Simulation summary

Formula	Symmetry	Case	Functional	Remark	Result
WAl5	P6322, no. 182	-	RPBE//rev-vdW-DF2	-	enthalpy of formation at 298 K (harmonic approximation) -0.147 eV per atom
a-InGaZnO (In:Ga:Zn = 1:3:2)	-	96 O atoms, defect-free, quenched sample 1	LAK on r2SCAN geometries	such values missed their lab check; a learned potential made the glass	overall mean magnitude of the ¹⁷O NMR quadrupolar coupling C_Q 3.99 MHz; magnitude of the ¹⁷O quadrupole coupling constant C_Q averaged over the 68 atoms with 3 metal nearest neighbors 4.57 MHz; magnitude of the ¹⁷O quadrupole coupling constant C_Q averaged over the 28 atoms with 4 metal nearest neighbors 2.59 MHz
gas-phase electron–ReO3(OH) collision process yielding the ReO2(OH)⁺ fragment ion, a neutral O atom and 2 free electrons	-	-	PBE0-D3(BJ)//ωB97X-D3(BJ)	not checked against measurements	thermochemical threshold E_th(0 K) 15.28 eV
clean RuAl(110)	-	C atom (bonded to 3 H and Zn; one of 2 alike) of intact adsorbed ZnMe2, coverage 1.00 per nm²	RPBE ΔSCF on r2SCAN+rVV10 geometries	not checked against measurements; at best metastable, as a reacted form is lower	core-level C 1s binding-energy shift (relative to C bonded to 3 H and Zn in gaseous ZnMe2, after adding the adsorbate-free surface's work function) -1.65 eV
splitting of chemisorbed N(CH3)2 into adsorbed CH3NCH2 and a hydrogen adatom on Si-terminated MoSi2(112) with the tetragonal structure	-	-	harmonic transition-state theory on RPBE//rev-vdW-DF2	-	log10(k_f/s⁻¹) at 200 °C -0.3; log10(k_f/s⁻¹) at 300 °C 1.9; log10(k_f/s⁻¹) at 400 °C 3.4; common logarithm of the rate constant of the back reaction in s⁻¹ per site, at 300 °C and unit coverages 6.4
iPrOH adsorbed on θ-TaN(0001), with a full layer of NH in the places of the next N	-	coverage 1.12 per nm², intact	r2SCAN+rVV10	an idealized termination	sum of the net atomic Bader charges over the adsorbate -0.02 e; ΔΦ_ads 0.20 eV
gaseous NsBu2	-	name: di-sec-butylaminyl radical	CCSD(T)//ωB97X-D3(BJ)	-	electron affinity (adiabatic) 0.90 eV
unmodified HfO2(-111) in the monoclinic phase	-	ordered monolayer of the thiol C11H25NS (R-SH → RS* + H*, R = 11-aminoundecyl, H* on a surface anion)	r2SCAN+rVV10 on rev-vdW-DF2 geometries	this kind of calculation missed its lab check; at one density or more, protons moved, so the layer isn't quite the equation's product	packing density with the lower energy per molecule (2.29 vs. 4.58) 2.29 molecules/nm²
TaSi2(10-12) slab with one Ge atom substituted at the Ta site 0.8 Å below its Si-terminated surface	-	Ge relaxes off the site	rev-vdW-DF2	this method missed its lab check on pure metals; a host atom moved far off its site	E_f(Ge_Ta) with respect to solid Ge and Ta 2.01 eV; segregation energy relative to the equivalent site 4.2 Å below the surface (negative if this site is favored) -2.27 eV
bare Cu(111)	-	RuO4 adsorbed on a full inhibitor layer of benzotriazole (bound by benzotriazole → C6H4N3* + ½ H2; 4.7 per nm²), less one molecule per cell,, 1.48 nm² cell, gas at 10 Pa	transition-state theory on r2SCAN+rVV10	not checked against measurements; it binds more strongly between the inhibitors; the adsorbed precursor is ionized, so this holds only at about one per cell; with estimated vibrations	log10(equilibrium coverage) of the molecularly adsorbed species at 250 °C, as a fraction of sites and with reactions neglected -4.8
Sr2Cu6P5	I4/mmm, no. 139	r2SCAN structure	r²SCAN	-	Sharvin conductance per unit area through the (001) plane 0.196 ×10¹⁵ S/m²; Sharvin conductance per unit area through the (100) plane 0.263 ×10¹⁵ S/m²; Sharvin conductance per unit area through the (110) plane 0.256 ×10¹⁵ S/m²; Sharvin conductance per unit area through the (101) plane 0.264 ×10¹⁵ S/m²; Sharvin conductance per unit area through the (111) plane 0.256 ×10¹⁵ S/m²
complex of two neighboring N_S defects, one in each S plane, in free-standing single-layer 2H-WS2	-	-	HSE06	such values missed their lab check	charge-state transition level (0/−) referenced to the VBM 1.47 eV; charge-state transition level (0/−) under the CBM 0.90 eV; charge-state transition energy E(0/-1) on the absolute vacuum scale -4.65 eV; charge-state transition level (−/2−) referenced to the VBM 2.14 eV; charge-state transition level (−/2−) under the CBM 0.22 eV; charge-state transition energy E(-1/-2) on the absolute vacuum scale -3.97 eV
SiH3(SH)⁺ → SiH2(SH)⁺ + H (gas phase)	-	-	ωB97M-V//ωB97X-D3(BJ)	not checked against measurements	dissociation energy at 0 K 1.37 eV
cyclo-CH2CH2CH2CH2CH2 adsorbed on Ru(0001)	-	-	optB88-vdW//rev-vdW-DF2	the same calculation in rev-vdW-DF2 missed its lab check	surface binding energy of the adsorbate, E_b (negative if bound) -0.69 eV; formation energy referenced to gas-phase CH4 and H2 2.79 eV
a-HfO2/a-InGaZn4O7 interface with a nearby oxygen vacancy	-	0.2 Å into the amorphous HfO2 from interface 1	TASK	one site in one model; one charge is only metastable; the defect moves or rebonds away from this site; includes a wider rearrangement of the stack; a lower structure may be missing; the same calculation in HSE06 missed its lab check	trap energy E_T − E_V for the +2/+1 transition, with respect to the a-InGaZn4O7 valence band 5.09 eV
amorphous Ga2O3	-	O atom (bonded to 3 Ga; 2.30 Å from the defect) at an O vacancy holding one H (charge -1; as H on metal; the missing O was bonded to 3 Ga; nearest metals Ga at 1.8 Å, Ga at 1.9 Å, Ga at 2.4 Å, Ga at 3.3 Å and Ga at 3.6 Å)	r²SCAN	such values missed their lab check; a learned potential made the glass; metals trap two of the electrons, and in HSE06 such forms are almost never as stable as charge +1	¹⁷O NMR quadrupolar coupling parameter C_Q 6.09 MHz; quadrupolar asymmetry parameter η_Q 0.28